Computed values

According to r²SCAN+rVV10, a Cl atom (in CH3AlCl; bonded to Al; accepting an H bond from O) of the adsorbed product of the step O-H* + AlMe2Cl → O-AlMeCl* + CH4 on hydroxylated α-Al2O3(0001), with 15.3 bridging OH per nm² (coverage 0.73 per nm²) (remark: the product may have lower forms) has a bond length Cl-Al of 2.38 Å, a hydrogen-bond length from H to its acceptor (accepted from O) of 2.05 Å and a height above the adsorbate-free surface's top heavy atom of 2.6 Å.

According to HSE06 on r²SCAN+rVV10 geometries, the 180° domain wall on (010) in polar orthorhombic (Pca21) HfO2 (with the tetragonal pattern reversed and the polar layers in register, which is locally Pbca, strained across the polar axis by 0% along a and +3% along b) (remark: not checked against measurements) has a wall energy of 5.9 mJ/m² and a barrier for the whole wall to move one step (with oxygen staying in its cation tetrahedron) of 549.7 mJ/m².

According to ωB97X-D3(BJ), gaseous Ru(acac) (name: (acetylacetonato)ruthenium) (remark: a ground state's spin is unsure) has a Hirshfeld charge on the Ru atom of 0.27 e, a Hirshfeld charge on the acetylacetonato ligand of -0.27 e, a Hirshfeld spin population on the Ru atom of 1.00 and a Hirshfeld spin population on the acetylacetonato ligand of 0.00.

At the r²SCAN ΔSCF on r²SCAN+rVV10 geometries level, a C atom (bonded to 2 H, N and C; C-N 1.43 Å, C-C 1.51 Å) of intact adsorbed SiH3(NEt2) on bare RuAl(110) (coverage 1.00 per nm²) (remark: not checked against measurements; at best metastable, as a reacted form is lower) shows a core-level C 1s binding-energy shift (relative to C bonded to 2 H, N and C in gaseous SiH3(NEt2), after adding the adsorbate-free surface's work function) of -1.29 eV, an initial-state part of the C 1s shift (relative to C bonded to 2 H, N and C in gaseous SiH3(NEt2), after adding the adsorbate-free surface's work function) of 1.37 eV and a final-state (screening) part of the C 1s shift (relative to C bonded to 2 H, N and C in gaseous SiH3(NEt2), after adding the adsorbate-free surface's work function) of -2.66 eV.